Computed values

| compound | space group | system | theory | remark | result |
|---|---|---|---|---|---|
| trigonal SnSi4C5 | P3m1 | -1.2% biaxial strain parallel to (0001) | GFN1-xTB (tight binding) | - | energy relative to the unstrained cell 5.327 meV/atom; mean in-plane stress, positive in tension -6.227 GPa |
| AgAuSb | P4/nmm | - | PET-OMat-S (machine-learned potential) | - | highest zone-centre vibration of the computed cell 126.7 cm⁻¹ |
| CdHg2SeTe2 | P3m1 | - | PBEsol | - | elastic constant C44 11.93 GPa; Poisson's ratio (Hill average) 0.358; longitudinal speed of sound in a polycrystal 2.943 km/s; transverse speed of sound in a polycrystal 1.382 km/s; elastic Debye temperature 145.0 K |
| tetragonal In2PAs | P-4m2 | uniaxial [001] strain of -1% | PBEsol | - | mean transverse strain 0.364 % |
| hexagonal CoMnSc12Te4 | P-62m | - | PBEsol | - | lattice constant a 7.624 Å; lattice constant c 7.489 Å; density 5.126 g/cm³; mean distance to the nearest neighbour 2.796 Å; shortest distance from Co to its first shell of neighbours 2.584 Å; longest distance from Co to its first shell of neighbours 2.584 Å |
| Sn4Se5S3 | Cm | +2% biaxial strain in the (010) plane, other dimensions held | PBEsol | doubtful: the gap is so narrow that the bands may be inverted | mean electron mass 0.31 m_e |
| rhombohedral Bi5Ga4In | R3m | - | PBE | - | density of states within about 0.2 eV of the Fermi level 0.132 states/eV per atom |
| Be2Cd2Se3Te | P3m1 | - | HSE06@PBE | - | theoretical band gap 2.03 eV |